## diamond cubic Si in Fd-3m, C on Si's site next to a vacancy of Si, charge +1, spin 1/2, about C3v symmetry, nucleus: Si with 4 Si at 2.35 to 2.36 Å, 4.06 Å from the atom with the most spin, mean of 3 alike
r²SCAN on HSE06 geometries results
remark: sensitive to the k-mesh; the isotropic part lacks core polarization
Fermi-contact hyperfine coupling a for silicon-29: 4.21 MHz
axial spin-dipolar term b of the ²⁹Si A-tensor (A∥ = a_iso + 2b): -0.59 MHz